First-principles data

Task: estimate the DFT-r2SCAN result for aluminium (Fm-3m, #225) (under [100] uniaxial tensile stress) (remark: past the first instability in r2SCAN).
Answer: bond length d of the most stretched Al–Al pair at a tensile strain of 35% 3.299 Å and bond length d of the most stretched Al–Al pair at a tensile strain of 37.5% 3.338 Å